Within rev-vdW-DF2, P substituting for S in Sn3S2Se4 (space group P-3m1) (12.5% P) is found to have an a-axis length of 3.832 Å, a lattice parameter c of 17.69 Å, a ⟨dNN⟩ (dopant site, 3-fold coordination) of 2.635 Å and a change in cell volume per atom of -0.724 %.

A neutral missing chlorine atom (next to 3 Y) in a sheet of YZrCl2 (36-atom cell) was studied in r2SCAN meta-GGA (remark: doubtful), where its DOS within ~0.4 eV of EF equals 0.552 states/eV per atom.

Ta3Nb2Si4C (space group Imm2) was studied in r2SCAN meta-GGA (remark: doubtful: it includes the strain energy of another functional's geometry), where its mixing enthalpy with respect to Immm Ta3Nb2C5 and Immm Ta3Nb2Si5 equals 124.4 meV atom⁻¹.

Within DFT (PBEsol), the Ni3Fe(100) surface (space group I4/mmm) (5.2 Å film) is found to have a mean nearest-neighbour distance of 2.423 Å, a z_max − z_min of the slab's atomic positions of 3.470 Å and a separation of the closest pair of atoms of 2.417 Å.

La3LuO6 (space group Cm) was studied in DFT-LDA, where its lowest zone-centre optic mode frequency (negative when imaginary) equals 73.16 cm^-1.

Pb substituting for Ta in HfTaMoSi6 (space group P2) (1 in 4) was studied in DFT (PBEsol), where its DOS within ~0.4 eV of EF equals 0.343 states/eV per atom.

Within DFT (PBE), Se substituting for S (next to 2 Hf and 2 Te) in a sheet of Hf2Te3S3 (8.33% Se) is found to have a thickness between the outermost atoms of 6.942 Å, a ⟨dNN⟩ (dopant site, 4-fold coordination) of 2.777 Å and an areal strain based on area per atom of 2.128 %.

A neutral tin-on-germanium antisite in ordered Si0.5Ge0.125Sn0.375 (space group Cm) (32-atom cell) was studied in r2SCAN meta-GGA, where its DOS within ~0.4 eV of EF equals 0.040 states/eV per atom.